Computed values

With r²SCAN, we obtain for Zr5Zn4 (I4/mmm) a calculated density of 6.95 g/cm³, an energy relative to the most stable decomposition products of 6 meV per atom, a cohesion energy of 4.10 eV atom⁻¹ and a N(E_F) of 0.40 per eV per atom.

Calculations on Zr2N (#136) with r²SCAN yield a calculated density of 6.74 g/cm³, an energy relative to the most stable decomposition products of -35 meV per atom, a cohesion energy of 6.76 eV atom⁻¹ and a N(E_F) of 0.44 per eV per atom.

With r²SCAN, we obtain for ReTc2Si (#123) a calculated density of 12.55 g/cm³, a cohesion energy of 6.44 eV atom⁻¹ and a N(E_F) of 0.627 per eV per atom.

With r²SCAN, we obtain for CaLaO2 (#166) a calculated density of 5.68 g/cm³, an energy relative to the most stable decomposition products of 87 meV per atom, a cohesion energy of 5.98 eV atom⁻¹ and a N(E_F) of 0.34 per eV per atom.